DFT results

compound  symmetry  system  theory  remark  result  experiment
AuTlO₂  Cmcm  -  vdW-DF-cx  -  calculated E_gap 1.08 eV  -
Re₄LaGe₂  Cmmm  element: Ge  r2SCAN, harmonic  -  softest optical mode frequency at the Γ point (r2SCAN, negative for an unstable mode) 95 cm⁻¹; r2SCAN frequency of the highest-lying Γ phonon before the LO-TO correction 246 cm⁻¹; r2SCAN frequency of the softest cell-doubling mode (imaginary shown as negative) 49 cm⁻¹; most negative vibrational frequency with the r2SCAN meta-GGA (0 if all frequencies are real) 0 cm⁻¹; ω_max (r2SCAN) 265 cm⁻¹; mean phonon wavenumber at the r²SCAN level 160 cm⁻¹  -
Rb₂Sb₄O₇  P1̄  -  r2SCAN meta-GGA  -  hole effective mass in the heaviest direction 7.59 m_e; energy separation between the highest and second-highest valence bands at the VBM k-point 0.31 eV; minimum interband spacing to the next-higher band over near-edge electron states 0.45 eV; smallest energy separation to the next band among states near the valence band maximum 0.00 eV; energy of the lowest opposite-spin conduction state above the conduction band minimum 0.00 eV; magnitude of the exchange splitting of the valence band edge 0.00 eV  -
Be₃K₂As₃  P6̄2m  -  PBEsol with the coupling to phonons  -  γ 16.11 mJ/(mol K²)  -
GaMgCl₃  R3c  -  r2SCAN+rVV10  -  density 2.86 g/cm³; formation energy with respect to competing phases 106 meV atom⁻¹; atomization energy per atom 3.37 eV/atom  -
Ru₂TbSb  Fm3̄m  -  r2SCAN meta-GGA  -  density 11.38 g/cm³; formation energy with respect to competing phases 238 meV atom⁻¹  -
K4Po3  R-3m  -  PBEsol, on the structure from r2SCAN+rVV10  -  optical dielectric constant ε_∞ (PBEsol) 5.26  -
D023-Ga₃Zr  -  -  phonons alone in PBEsol, at 300 K  -  electron mean free path λ (300 K) 15.7 nm  -
CdLuCCl  P3̄m1  -  r2SCAN+D4 with independent particles and r2SCAN+D4's gap, where absorption reaches 1 per μm  -  optical absorption edge taken at α = 1 μm⁻¹ 1.82 eV  -
Tl₃MgCa₂  P4/mmm  -  r2SCAN meta-GGA  -  solar absorptance of a flat surface 23 %; localized surface plasmon resonance quality factor −ε_1/ε_2 at 250 nm 1.00; R at 250 nm 58 %; daylight transmittance at a film thickness of 10 nm 47 %  -
elpasolite cesium sodium lanthanum bromide  -  -  r2SCAN+rVV10  -  magnetic moment per atom 0.00 Bohr magnetons per atom  -
La₂H₅  R3̄m  -  r2SCAN+rVV10  -  formation energy from the elements -0.73 eV/atom  -
SnPt₂Mg₂  P3m1  -  r2SCAN meta-GGA  -  solar absorptance of a flat surface 39 %; localized surface plasmon resonance quality factor −ε_1/ε_2 at 633 nm 0.10; R at 633 nm 51 %; daylight transmittance at a film thickness of 10 nm 28 %; 633 nm reflectivity contrast between light polarizations 8 points; median-to-maximum ratio of the plasma frequencies along the three principal axes 0.99  -
LaRhIn2  Cmcm  -  r2SCAN meta-GGA  -  maximum zone-center phonon frequency without the nonanalytic correction 157 cm⁻¹; lowest optical phonon frequency 73 cm⁻¹; frequency ω for in-phase motion of lanthanum and its periodic copies 97 cm⁻¹  -
Al₂Pt₂Y  I4/mmm  -  r2SCAN meta-GGA  -  formation energy from the elements -1.21 eV/atom  -
CaHgOBr2  P21/c  -  r2SCAN+rVV10  -  density 5.75 g/cm³; atomization energy per atom 3.39 eV/atom  -
NaYSiO4  Pnma  -  HSE06 hybrid DFT  -  calculated minimum vertical gap between the valence and conduction bands 6.24 eV  -
BiF3  Cmcm  -  rev-vdW-DF2  -  calculated E_gap 4.77 eV  -
Cu₃Li₂H  P3̄m1  -  optB86b-vdW  -  atomic volume 10.4 Å³/atom  -
CdSrC₄  Fmmm  -  r2SCAN, for the best-conducting or the mean polarisation  above a zero of ε1 at 3.66 eV that is too damped to count  first plasmon energy E_p (best-conducting or mean polarisation) 7.07 eV  -
Ti2Cu2SiP  P4mm  -  DFT (PBEsol)  -  magnetic moment per atom 0.00 Bohr magnetons per atom  -
MnLiP₂  P6₃/mmc  -  r2SCAN meta-GGA  -  density 3.79 g/cm³; formation energy with respect to competing phases 234 meV atom⁻¹; atomization energy per atom 3.28 eV/atom  -
GaInCdSe₄  I4̄  -  r2SCAN+rVV10  -  formation energy from the elements -0.72 eV/atom  -
FeB-type hafnium monoboride  Pnma  -  r2SCAN meta-GGA  -  magnetic moment per atom 0.00 Bohr magnetons per atom  -
MoTiHg₃O₂F₈  P1̄  -  r2SCAN meta-GGA  -  magnetic moment per atom 0.00 Bohr magnetons per atom  -
ZrHfMg  P3̄m1  -  r2SCAN meta-GGA  -  atomic volume 23.0 Å³/atom  -
CsRbBr4Cl2  Pmn21  -  G0W0 with spin-orbit coupling  -  calculated E_gap 4.75 eV  -
thallium bismuth selenide  R3̄m  -  r2SCAN, of the electrons alone  -  n_max − n_min 0.115; optical refractive index 4.078  -
Be₂TiHf  Fm3̄m  -  PBEsol with the coupling to phonons  -  γ 2.48 mJ/(mol K²)  -
CdAg₂Cs₂  Immm  -  r2SCAN meta-GGA  -  formation energy from the elements 0.04 eV/atom  -
Pt₂YTe₆  P3̄m1  -  rev-vdW-DF2  -  atomic volume 27.4 Å³/atom  -
scandium pyrogermanate  C2/c  -  r2SCAN, of the electrons alone, at long wavelengths  -  optical refractive index 2.063; n_max − n_min 0.040  Sc2Ge2O7 (C2/m): refractive index = 1.847